Simulation summary

HBr-adsorbed α-quartz SiO2(0001) (3.5 molecules/nm², initially bare with Si–O–Si termination), surface unit cell of 1.44 nm² by r²SCAN+rVV10 (remark: a rebuilt layer, which a real surface needn't reach) → vacuum level shift relative to the unmodified surface, referenced to the electrostatic potential deep in the slab -0.59 eV
gaseous Et2O, name: diethyl ether by ωB97M-V without VV10//ωB97X-D3(BJ) → permanent electric dipole moment 1.10 D, static isotropic electronic polarizability α_iso 8.86 Å³
bixbyite In2O3 (Ia-3), N interstitial defect, charge +1, C1 symmetry, local vibrational mode: the only one, mainly a stretch of O-N by r2SCAN (remark: its lab check passed, but had no case like this) → ν_harm(¹⁵N) − ν_harm(¹⁴N) for isotopic substitution of the defect N -26.0 cm⁻¹, ¹⁶O → ¹⁸O isotope shift of the harmonic frequency for an O atom 1.25 Å from the defect N atom -38.4 cm⁻¹
the gas-phase reaction AsH2(tBu) + HF → AsH2F + isobutane by transition-state theory on ωB97M-V//PBE0-D3(BJ) (remark: not checked against measurements; the barrier from the reactants' complex may be much higher) → common logarithm of the pseudo-unimolecular rate constant in s⁻¹ at 200 °C with the co-reactant at 100 Pa -22.1, common logarithm of the pseudo-unimolecular rate constant in s⁻¹ at 300 °C with the co-reactant at 100 Pa -17.7, common logarithm of the pseudo-unimolecular rate constant in s⁻¹ at 400 °C with the co-reactant at 100 Pa -14.6
reactant-side complex (gas-phase protolysis, RhF6 + HI → RhF5I + HF), quartet PES by ωB97M-V//ωB97X-D3(BJ) (remark: not checked against measurements) → H − H(separated reactants) at 298 K -132.9 kJ mol⁻¹
single Sn-for-Si substitution 3.0 Å under the mixed Co–Si termination of CoSi(100) by RPBE on rescaled rev-vdW-DF2 geometries (remark: the same calculation in rev-vdW-DF2 missed its lab check on pure metals) → seg. energy (ref. like site at depth 4.4 Å, negative favors this site) -0.11 eV
bare TiN(100), inhibitor layer of pyrrole (bound by pyrrole → C4H4N* + ½ H2), 1.78 nm² cell by r²SCAN+rVV10 (remark: this method missed its lab check on layers' densities and losses) → differential adsorption reaction energy per molecule, 0 → 0.6 molecules/nm² (negative = exothermic) -1.28 eV, differential adsorption reaction energy per molecule, 0.6 → 1.1 molecules/nm² (negative = exothermic) -1.31 eV, differential adsorption reaction energy per molecule, 1.1 → 1.7 molecules/nm² (negative = exothermic) -1.22 eV, differential adsorption reaction energy per molecule, 1.7 → 2.2 molecules/nm² (negative = exothermic) -1.27 eV, differential adsorption reaction energy per molecule, 2.2 → 3.4 molecules/nm² (negative = exothermic) -1.11 eV, differential adsorption reaction energy per molecule, 3.4 → 3.9 molecules/nm² (negative = exothermic) -0.70 eV
O substituting for one W atom at a depth of 3.1 Å in W(100), structural relaxation displaces oxygen from the site by RPBE on rescaled rev-vdW-DF2 geometries (remark: the same calculation in rev-vdW-DF2 missed its lab check on pure metals) → E_sub (O from H2O(g) − H2(g), W to W(s)) 3.41 eV, seg. energy (ref. like site at depth 4.6 Å, negative favors this site) -0.38 eV
Ru(CH2C(CH)CH2) adsorbed on Ru(0001) precovered with 11.8 O per nm², 1.02 nm² surface supercell by rev-vdW-DF2 (remark: this method missed its lab check on clean surfaces; it binds differently on the clean surface) → ΔΔE_ads vs. clean surface (positive = weaker binding) 2.19 eV
wet-chemical oxidation of the Si-H bond in a SiH(SiH3)2-H cluster representing silicon by aqueous HO2⁻, multistep oxidation in 1 M etchant with 3 extra explicit solvent waters by PBE0-D3(BJ)/SMD//B3LYP-D4 (remark: this method missed its lab check) → effective activation Gibbs energy at 25 °C (maximum rise above the lowest preceding minimum, reactants included) 69.2 kJ mol⁻¹, log10 of the pseudo-first-order Eyring rate constant per bond in s⁻¹ at 25 °C and 1 mol/L etchant 0.7
gas-phase dissociative electron attachment e⁻ + Ru(allyl)I(CO)3 → RuI(CO)3⁻ + allyl by r²SCAN-D4//ωB97X-D3(BJ) (remark: not checked against measurements) → thermochemical onset at 0 K -0.62 eV
a-Si3N4 with 4.3 NH2/nm² and 4.3 NH/nm², reaction N-H* + SiH2(NEt2)2 → N-SiH2(NEt2)* + HNEt2 (SiH2(NEt2)2 = bis(diethylamino)silane), 2.33 nm² surface unit cell by rev-vdW-DF2//r²SCAN+rVV10 (remark: r2SCAN+rVV10 missed its lab check on barriers; its edge-sharing tetrahedra may be unusually reactive; one patch of a glass that a learned potential made; the slab has a lower form) → barrier height measured from the adsorbed state 1.30 eV, transition-state energy relative to the separated reactants 0.50 eV